Calculated properties

## Ca2Pt6GaB [R-3m]
r²SCAN results
real part of the relative permittivity at 633 nm: 0.51
imaginary relative permittivity (2nk) at 633 nm: 20

## Y2Mg3Cu9 [C222]
r²SCAN results
real part of the relative permittivity at 633 nm: -13
imaginary relative permittivity (2nk) at 633 nm: 11

## P2H4I3 [C2/c]
r2SCAN+rVV10 results
real part of the relative permittivity at 633 nm: -1.2
imaginary relative permittivity (2nk) at 633 nm: 0.59

## YPd2P2 [P4/nmm]
r²SCAN results
real part of the relative permittivity at 633 nm: 0.99
imaginary relative permittivity (2nk) at 633 nm: 13